{"compound": "gaseous HfCp2Br", "system": "name: bromobis(cyclopentadienyl)hafnium", "method": "ωB97X-D3(BJ)", "minimum center–ligand bond length r(Hf–C) [Å]": 2.448, "maximum Hf–C distance (central atom to ligand) [Å]": 2.498, "Hf–Br separation [Å]": 2.555, "∠(Br–Hf–Cp_cent) [°]": 112, "Cp(centroid)–Hf–Cp(centroid) angle [°]": 136}